Sc6SnGeS4 in C2/m, -1% uniaxial strain along [010] by PBEsol → cell volume per atom 18.6 Å³ per atom
sodium rhenium fluoride (NaReF₆) in R3̄m by PBEsol → cell volume per atom 13.8 Å³ per atom
A-type lanthanum oxide, shear strain of +4.5% between the [11̄00] and [0001] directions by r2SCAN+SOC (remark: doubtful) → mh* (harmonic average over directions) 1.619 m₀
cesium silver zirconium selenide (Cs₂Ag₂ZrSe₄) in C222 by r2SCAN → mh* (harmonic average over directions) 0.810 m₀